According to DFT (PBEsol), rhombohedral NiCo3Si4 in R3 (-0.75% (0001) biaxial strain) has an electronic DOS in a window of about ±0.2 eV centered on the Fermi energy of 0.390 states/eV per atom, an E_strained − E_unstrained of 1.674 meV atom⁻¹ and a mean in-plane stress σ∥ (positive = tensile) of -3.356 GPa.
According to SevenNet-l3i5 (machine-learned potential), half-Heusler yttrium platinum antimonide has a shear modulus (VRH average) of 37.52 GPa, a polycrystalline Young's modulus (Hill) of 100.0 GPa, a stiffness matrix element C11 of 147.0 GPa, a stiffness matrix element C12 of 76.02 GPa, a stiffness matrix element C44 of 38.93 GPa and a VRH Poisson's ratio of 0.333.
At the DFT (PBE) level, tetragonal Nb2ScKO6 in P4/mmm shows an electronic DOS in a window of about ±0.2 eV centered on the Fermi energy of 0.537 states/eV per atom.
According to DFT-LDA, hexagonal Pt5Ca in P6/mmm has an electronic DOS in a window of about ±0.2 eV centered on the Fermi energy of 0.567 states/eV per atom.
According to PET-OMat-S (machine-learned potential), rhombohedral Ga3InO6 in R3 (+1.2% (0001) biaxial strain) has an E_strained − E_unstrained of 3.644 meV atom⁻¹ and a mean in-plane stress σ∥ (positive = tensile) of 4.415 GPa.
According to rev-vdW-DF2, Ga2PI in P3m1 has a ρ_calc of 3.997 g/cm3, a mean NN distance of 2.646 Å, a cell length a of 3.933 Å, a c-axis length of 36.88 Å and a ⟨dNN⟩ (I site, 3-fold coordination) of 2.947 Å.
At the DFT (PBEsol) level, rhombohedral antimony in R-3m (+6.75% [0001]/[1-100] shear strain) shows an E_strained − E_unstrained of 16.41 meV atom⁻¹, a shear stress of 2.462 GPa and an average Fermi velocity of 6.244 10⁵ m/s.
At the DFT-LDA level, SnPb2SiGe4 in Amm2 (+0.75% biaxial strain in the (010) plane) shows an atomic volume of 26.7 Å³ per atom.
At the DFT (PBEsol) level, a two-dimensional structure of SnZrSe4 shows an electron work function of 5.83 eV.
At the PET-OMat-S (machine-learned potential) level, Cu3Au-type Ag3Au shows a shear modulus (VRH average) of 23.43 GPa, a polycrystalline Young's modulus (Hill) of 65.04 GPa, a stiffness matrix element C11 of 113.6 GPa, a stiffness matrix element C12 of 88.06 GPa and a stiffness matrix element C44 of 35.17 GPa.
According to PET-OMat-S (machine-learned potential), tetragonal copper(II) oxide in P4_2/mmc (under uniaxial strain of -1% in the [100] direction) has an E_strained − E_unstrained of 0.500 meV atom⁻¹ and an applied uniaxial stress (σ > 0 for tension) of -1.504 GPa.
According to DFT (PBE), tetragonal Pb5S4Te in I4/m has a calculated direct band gap of 0.269 eV.
At the DFT (PBE) level, orthorhombic GaIn2YP4 in Pmm2 (remark: doubtful) shows a formation energy from the elements of -0.31 eV/atom.
At the PET-OMat-S+D3(BJ) (machine-learned potential) level, monoclinic Sb4STe5 in Pm (under uniaxial strain of +3% in the [001] direction) shows an atomic volume of 30.9 Å³ per atom.
At the MACE-MPA-0 (machine-learned potential) level, rhombohedral Lu2YScO6 in R32 (under 12 GPa) shows an atomic volume of 12.7 Å³ per atom.
At the PET-OMAD-S+D3(BJ) (machine-learned potential) level, monoclinic AlGaInAs3 in Cm shows a K0 of 66 GPa.
According to GLLB-SC, Si2N2O in Cmc21 (at 15 GPa) has a calculated VBM–CBM gap of 8.55 eV.
According to AM05, tetragonal Sn2Co3Ag3 in P4mm has an electronic DOS in a window of about ±0.2 eV centered on the Fermi energy of 1.176 states/eV per atom, a spin polarization near the Fermi level of -63.35 % and a maximum spin magnetic moment on a single atom of 1.562 μB.
At the DFT (PBEsol) level, rhombohedral HfBaN2 in R3m (+2.4% (0001) biaxial strain) shows a softest optical mode frequency at q = 0 (negative if unstable) of 74.50 1/cm and an ε∞ (isotropic average) of 7.016.
According to DFT-LDA, rhombohedral Zn3Cd3MgSe7 in R3m (+3% (0001) biaxial strain) has a calculated VBM–CBM gap of 0.82 eV.
At the r2SCAN meta-GGA level, MnPt2Pd9 in P-3m1 (remark: doubtful) shows an electronic DOS in a window of about ±0.4 eV centered on the Fermi energy of 1.026 states/eV per atom and a spin polarization near the Fermi level of -26.80 %.
As measured, Hf0.5Zr0.5O2 (alloy, mixed orthorhombic/tetragonal) has a static permittivity of 36 (298 K, 10 nm ALD film, oxygen-rich (10 s ozone dose), 1 kHz, zero bias, small-signal capacitance). At the DFT (PBEsol) level, HfZrO4 in Cmmm (+1% uniaxial strain along [100]) shows a static relative permittivity of 31.0.
At the DFT (PBEsol) level, Mg2GaAl3O8 in Cm (+1.2% uniaxial strain along [010]) shows a cell length a of 16.85 Å, a cell parameter along the b axis of 3.150 Å, a c-axis length of 5.356 Å, a ρ_calc of 3.846 g/cm3, a mean NN distance of 1.904 Å and a minimum first-shell coordination distance d_min of O of 1.761 Å.
In the lab, ZnSnAs2 (I-42d) shows a Young's modulus of 98 GPa. At the DFT (PBEsol) level, chalcopyrite zinc tin arsenide in I-42d (remark: doubtful) shows a shear modulus (VRH average) of 29.34 GPa, a polycrystalline Young's modulus (Hill) of 75.89 GPa, a stiffness matrix element C11 of 86.86 GPa, a stiffness matrix element C12 of 48.51 GPa, a stiffness matrix element C13 of 47.60 GPa and a stiffness matrix element C33 of 89.19 GPa.